First-principles data

D019 MoIr₃, (0001) slab, slab thickness = 6.6 Å by r2SCAN+SOC → workfunction 5.4 eV
K2Pd3Se4 [Fmmm], (110) surface, 8.2 Å film by r²SCAN → computed band gap 0.0 eV
orthorhombic BaNCOI [Pnma, orthorhombic], (001) slab, slab thickness = 17.7 Å by HSE12s → electron affinity (EA) 1.4 eV
La2Ni2GeAs [P-6m2], neutral Ge-on-As antisite, 24-atom cell, from the pure elements by PET-OMAD-S (machine-learned potential) → E_form 1.0 eV
LiNbO3-type ZnTiO3 [R3c], Ni substituting for Ti, 1 in 8 by r2SCAN+rVV10 → substitution energy 8.1 eV
trigonal intermetallic Ru₅Co₇ [P3m1, trigonal], manganese-for-cobalt substitution (Mn(Co)) (site 1 of 7), x_Mn = 14.3% by r²SCAN → cell parameter a 2.642 Å, length of lattice vector c 24.49 Å, mean dopant-site bond length (CN = 12) 2.627 Å, relative change in volume per atom 2.014 %
trigonal Y₃PdNiCuAl₃ [P3, trigonal], neutral nickel self-interstitial (Niᵢ), 27-site supercell, all Δμ = 0 relative to the elemental phases by r2SCAN+rVV10 → E_form 1.1 eV
orthorhombic LiSb₃O₄Cl₂ [Amm2, orthorhombic], (110) slab, slab thickness = 3.7 Å by HSE06 → mean nearest-neighbor separation 2.098 Å, separation of the film's two opposite outermost atomic planes 2.732 Å, shortest nearest-neighbor distance 1.924 Å
CaZnSbH [R3m] by MACE-MPA-0 (machine-learned potential) → shear modulus (VRH average) 29.54 GPa, Young's modulus (Voigt–Reuss–Hill average) 71.97 GPa, C11 78.91 GPa, C12 27.18 GPa, C13 17.43 GPa, C33 101.8 GPa
tetragonal Ge₁₃C [I-4m2, tetragonal], neutral germanium vacancy (V(Ge)) (site 5 of 7), supercell size: 28 atoms, chemical potential limit: C-rich by rev-vdW-DF2 (remark: doubtful: it includes the strain energy of another functional's geometry) → E_form 1.8 eV
rhombohedral Al₄NP₃ [R3m, rhombohedral], silicon-for-phosphorus substitution (Si(P)) (site 3 of 3), sublattice concentration 1/12 by PBEsol (remark: doubtful: the moment doesn't fit the electron count, so bands are partly filled on this k-mesh) → net spin magnetic moment per cell 0.630 Bohr magnetons, maximum site-projected spin moment 0.158 Bohr magnetons
Rh₂O₃(II), phosphorus-for-oxygen substitution (P(O)) (site 1 of 2), sublattice concentration 1/24 by HSE06 → substitution energy 3.1 eV